First-principles data

| formula | space group | system | method | remark | result |
|---|---|---|---|---|---|
| LiCuZnSnS<sub>2</sub>Se<sub>2</sub> | P1 | - | MACE-MPA-0 (machine-learned potential) | - | G<sub>H</sub> 20.86 GPa; Hill-averaged Young's modulus 54.28 GPa; largest normal-mode wavenumber at the simulation cell's Brillouin-zone center 372.9 1/cm; mixing enthalpy with respect to C2 Cu<sub>2</sub>ZnSnS<sub>2</sub>Se<sub>2</sub> and C2 Li<sub>2</sub>ZnSnS<sub>2</sub>Se<sub>2</sub> 4.501 meV per atom; Poisson's ratio (Voigt–Reuss–Hill average) 0.301; polycrystalline longitudinal sound velocity 4.098 km s⁻¹ |
| Ca<sub>2</sub>SnGeSe<sub>4</sub> | P2/m | (001)-plane biaxial strain: -2.25% | DFT-LDA | - | lowest ω<sub>opt</sub>(Γ) (< 0 if imaginary) 54.33 1/cm |
| AuIn<sub>3</sub>P<sub>2</sub>Te<sub>2</sub> | P-4m2 | - | DFT-LDA | - | cell volume per atom 28.2 Å3/atom |
| LiZrBi | P4/nmm | - | r²SCAN | without LO-TO splitting | top zone-centre optical mode 286 1/cm |